DFT results

DFT (r2SCAN) predicts that CuPtF6 (space group Cc) has a Cu-site μ_spin magnitude (incl. SOC) of 0.77 Bohr magnetons and a total spin magnetization with SOC of 0.99 μB per formula unit.
r2SCAN with spin–orbit coupling gives rhombohedral In2Ni9Y (space group R-3m, rhombohedral) a magnetocrystalline anisotropy constant of -0.18 MJ/m³, a MCA energy of -0.020 meV per magnetic atom and a net spin magnetization of 0.22 T.
hybrid DFT (HSE06) gives monoclinic Hg2Rb2TeO6 (space group C2/m, monoclinic) a theoretical lowest direct bandgap of 1.94 eV, a theoretical band gap including spin-orbit coupling of 1.92 eV and a theoretical Eg^dir (with SOC) of 1.92 eV.
r2SCAN shifted to the HSE06 gap gives monoclinic potassium ditungstate (space group P21/c, monoclinic) a real part of the refractive index for E ∥ b at 589 nm of 2.00, a refractive index at 589 nm in a direction 12° from the a axis of 2.06 and a RI at 589 nm (11° from the c axis) of 2.12.
DFT (r2SCAN) gives CaPdAs (space group P63/mmc) an unscreened plasma energy of the conduction electrons of 5.01 eV, a minimum principal-axis bare plasma energy ħω_p,min of 2.04 eV, a lowest plasmon frequency of 1.82 eV, a width of the transparency window above the plasmon of 0.00 eV, a solar absorptance of an opaque sample of 48 % and a luminous transmittance of a 10 nm thick film of 42 %.
r2SCAN+rVV10 gives triclinic C7H3Cl2NO4 (space group P-1, triclinic) a stiffness coefficient c11 of 17.7 GPa, a stiffness coefficient c12 of 7.2 GPa, a stiffness coefficient c13 of 12.9 GPa, a stiffness coefficient c22 of 37.6 GPa, a stiffness coefficient c23 of 12.3 GPa and a stiffness coefficient c33 of 26.7 GPa.
DFT (r2SCAN) predicts that rhombohedral Co6Nb3Ta4 (space group R-3m, rhombohedral) has a net magnetic moment μ of 0.08 μB/atom.
r2SCAN+U predicts that monoclinic UIn2Br4Cl2 (space group C2/m, monoclinic) has a mean Bader basin volume V_Bader of In of 35.5 Å3, a mean Bader basin volume V_Bader of U of 19.7 Å3, a mean Bader basin volume V_Bader of Br of 39.5 Å3 and a mean Bader basin volume V_Bader of Cl of 33.8 Å3.
r2SCAN+U gives orthorhombic Mn2LaCa2O7 (space group Cmcm, orthorhombic) a theoretical density of 5.14 g/cm^3.
DFT (r2SCAN) gives CaPd3Au (space group Imma) an ωp of 4.13 eV, a root mean square (RMS) electron velocity on the Fermi surface of 5.30 ×10⁵ m/s, a ρ0λ product of 16.6 ×10⁻¹⁶ Ω m², a smallest principal plasma frequency of 3.23 eV, a max. plasma freq. of 4.83 eV and a ρλ product along the best axis of 11.8 ×10⁻¹⁶ Ω m².
DFT (r2SCAN) predicts that KAsSeO6 (space group P312) has a mean atomic volume of 13.6 Å^3/atom.
DFT (r2SCAN) predicts that Mg3Ge2 (space group P43212) has a λ at the reflectance dip of 720 nm and a dip reflectivity R_dip of 62 %.